First-principles data

formula; symmetry; method; result
VZn6; Fm-3m, #225; DFT-r2SCAN; "second-order elastic constant C11 124 GPa; second-order elastic constant C12 74.3 GPa; second-order elastic constant C44 61.1 GPa"
LaAg2Al4Si; P4/nmm, #129; DFT-r2SCAN; "second-order elastic constant C11 133 GPa; second-order elastic constant C12 63.9 GPa; second-order elastic constant C13 68.1 GPa; second-order elastic constant C33 157 GPa; second-order elastic constant C44 57.7 GPa; second-order elastic constant C66 62.4 GPa"
SrCaZnSbAs; Cmc21, #36; r²SCAN+rVV10; "second-order elastic constant C44 16.7 GPa; second-order elastic constant C55 38.5 GPa; second-order elastic constant C66 30.6 GPa"
VP2O7; P-1; r²SCAN+U; "second-order elastic constant C24 11.1 GPa; second-order elastic constant C25 2.6 GPa; second-order elastic constant C26 14.4 GPa; second-order elastic constant C34 -13.7 GPa; second-order elastic constant C35 8.7 GPa; second-order elastic constant C36 4.1 GPa"
Mg3Ga4Al; Pmma, #51; DFT-r2SCAN; "second-order elastic constant C11 80.1 GPa; second-order elastic constant C12 46.4 GPa; second-order elastic constant C13 41.9 GPa; second-order elastic constant C22 72.0 GPa; second-order elastic constant C23 48.7 GPa; second-order elastic constant C33 83.1 GPa"
C14H16N8O4Pt; P-1, #2; r²SCAN+rVV10; "second-order elastic constant C11 22.0 GPa; second-order elastic constant C12 10.4 GPa; second-order elastic constant C13 10.9 GPa; second-order elastic constant C22 22.7 GPa; second-order elastic constant C23 6.3 GPa; second-order elastic constant C33 20.8 GPa"
RbTiBr3; P-1, #2; r²SCAN+U+rVV10; "second-order elastic constant C11 37.8 GPa; second-order elastic constant C12 10.4 GPa; second-order elastic constant C13 10.1 GPa; second-order elastic constant C22 33.9 GPa; second-order elastic constant C23 12.8 GPa; second-order elastic constant C33 34.0 GPa"
Sr3In(BO3)3; R-3; DFT-r2SCAN; "second-order elastic constant C11 136 GPa; second-order elastic constant C12 51.8 GPa; second-order elastic constant C13 60.9 GPa; second-order elastic constant C33 201 GPa; second-order elastic constant C44 49.5 GPa; second-order elastic constant C14 -2.1 GPa"
Fe2(SO4)3; R-3, #148; r²SCAN+U; "second-order elastic constant C11 96.0 GPa; second-order elastic constant C12 14.0 GPa; second-order elastic constant C13 39.6 GPa; second-order elastic constant C33 90.4 GPa; second-order elastic constant C44 41.0 GPa; second-order elastic constant C14 -7.4 GPa"
SnS2; I-42d; r²SCAN+rVV10; "second-order elastic constant C11 30.1 GPa; second-order elastic constant C12 5.9 GPa; second-order elastic constant C13 23.7 GPa; second-order elastic constant C33 41.8 GPa; second-order elastic constant C44 22.1 GPa; second-order elastic constant C66 11.1 GPa"
Ba2PdAg; P21/m, #11; DFT-r2SCAN; "second-order elastic constant C44 14.6 GPa; second-order elastic constant C55 12.1 GPa; second-order elastic constant C66 16.9 GPa; second-order elastic constant C15 -3.1 GPa; second-order elastic constant C25 -1.0 GPa; second-order elastic constant C35 -1.4 GPa"
Mg2In6Ga; C2/m; DFT-r2SCAN; second-order elastic constant C46 -0.4 GPa
ZnCoGeO4; P4122, #91; r²SCAN+U; "second-order elastic constant C11 320 GPa; second-order elastic constant C12 106 GPa; second-order elastic constant C13 150 GPa; second-order elastic constant C33 237 GPa; second-order elastic constant C44 101 GPa; second-order elastic constant C66 54.3 GPa"
Zr2NiRuBi2; I-42d, #122; DFT-r2SCAN; "second-order elastic constant C11 221 GPa; second-order elastic constant C12 79.7 GPa; second-order elastic constant C13 79.8 GPa; second-order elastic constant C33 220 GPa; second-order elastic constant C44 54.9 GPa; second-order elastic constant C66 54.3 GPa"
Ba8Ga2Ge; C2/m, #12; DFT-r2SCAN; "second-order elastic constant C44 10.9 GPa; second-order elastic constant C55 3.8 GPa; second-order elastic constant C66 12.1 GPa; second-order elastic constant C15 -3.8 GPa; second-order elastic constant C25 -1.1 GPa; second-order elastic constant C35 -2.8 GPa"
Ti8C5; R-3m, #166; DFT-r2SCAN; "second-order elastic constant C11 385 GPa; second-order elastic constant C12 97.2 GPa; second-order elastic constant C13 84.2 GPa; second-order elastic constant C33 326 GPa; second-order elastic constant C44 103 GPa; second-order elastic constant C14 14.2 GPa"
YSc2Se4; P2/m, #10; DFT-r2SCAN; "second-order elastic constant C11 120 GPa; second-order elastic constant C12 30.6 GPa; second-order elastic constant C13 41.6 GPa; second-order elastic constant C22 125 GPa; second-order elastic constant C23 38.9 GPa; second-order elastic constant C33 101 GPa"
Ca2BiMnO6; Cmc21, #36; r²SCAN+U; "second-order elastic constant C44 36.6 GPa; second-order elastic constant C55 33.2 GPa; second-order elastic constant C66 15.3 GPa"
PdRhO2; R-3m, #166; DFT-r2SCAN; "second-order elastic constant C11 251 GPa; second-order elastic constant C12 128 GPa; second-order elastic constant C13 164 GPa; second-order elastic constant C33 460 GPa; second-order elastic constant C44 43.6 GPa; second-order elastic constant C14 -8.2 GPa"
ScPt5; Cmmm, #65; DFT-r2SCAN; "second-order elastic constant C44 101 GPa; second-order elastic constant C55 115 GPa; second-order elastic constant C66 108 GPa"
AgRh(SO4)2; C2/m, #12; DFT-r2SCAN; "second-order elastic constant C44 26.8 GPa; second-order elastic constant C55 17.3 GPa; second-order elastic constant C66 36.1 GPa; second-order elastic constant C15 -11.1 GPa; second-order elastic constant C25 -18.2 GPa; second-order elastic constant C35 -17.5 GPa"
SrNiAlSi2; I-4m2; DFT-r2SCAN; "second-order elastic constant C11 169 GPa; second-order elastic constant C12 52.2 GPa; second-order elastic constant C13 53.7 GPa; second-order elastic constant C33 177 GPa; second-order elastic constant C44 74.7 GPa; second-order elastic constant C66 53.4 GPa"
BaNiRuP2; I-4m2; DFT-r2SCAN; "second-order elastic constant C11 164 GPa; second-order elastic constant C12 36.4 GPa; second-order elastic constant C13 62.0 GPa; second-order elastic constant C33 127 GPa; second-order elastic constant C44 41.2 GPa; second-order elastic constant C66 47.8 GPa"
Pt2ZnGa2; P-3m1, #164; DFT-r2SCAN; "second-order elastic constant C11 212 GPa; second-order elastic constant C12 117 GPa; second-order elastic constant C13 123 GPa; second-order elastic constant C33 255 GPa; second-order elastic constant C44 46.4 GPa; second-order elastic constant C14 -11.9 GPa"